Mg2WPt9 (P4/mmm)
functional: r2SCAN
computed band gap: 0.00 eV